Calculated properties

With HSE06, we obtain for a pair made of fluorine at the oxygen position and gallium at the tin position in rutile tin dioxide (P4$_{2}$/mnm) (charge +1, spin 1/2, about Cs symmetry, nucleus: Sn with 6 O at 2.02 to 2.21 Å, 2.21 Å from the atom with the most spin) (remark: the isotropic part lacks core polarization) an a$_{iso}$(¹¹⁹Sn) of 109 MHz and an A$_{dip}$(¹¹⁹Sn) (A∥ = A$_{iso}$ + 2A_dip) of 6.11 MHz.